First-principles data

ZnSn2C3N6 (C2/m) (at 16 GPa) was studied in PET-MAD-S 1.6 (machine-learned potential), where its volume equals 11.5 Å³ per atom.
monoclinic Ag$_2$Ga$_2$GeO$_6$ (C2/m) (at 9 GPa) was studied in PET-OMAD-S (machine-learned potential), where its volume equals 11.5 Å³ per atom.